Simulation summary

GGA-PBE run on Hf4SeS3Te4, Se_Te (q = 0) (site 1 of 2) in a sheet, 36 atoms/cell (remark: doubtful) finished: workfunction = 4.6 eV